Computed values

Compound, System, Theory, Remark, "Shortest hydrogen bond (O-H···N, from the surface's H to the acceptor) [Å]", Largest change in Zr-C bond length on adsorption [Å], Largest change in Zr-N bond length on adsorption [Å], Largest change in C-N bond length on adsorption [Å]
"ZrCp(NMe2)3 adsorbed on hydroxylated rutile SnO2(110), with 4.7 terminal OH and 4.7 bridging OH per nm²", "non-dissociative adsorption, θ = 0.78 nm⁻²", r2SCAN+rVV10, "the gap nearly closes, so it's sensitive to the cell and method; at best metastable, as a reacted form is lower in r2SCAN+rVV10", 1.99, -0.053, 0.043, 0.016